Calculated properties

Formula, Space group, System, Functional, Result
Sr2MnO4, I4/mmm, -2% uniaxial strain along [110], r2SCAN, calculated band gap 1.16 eV
CoCu intermetallic, "Pm-3m, cubic", -, PW91, net moment 0.73 μB/atom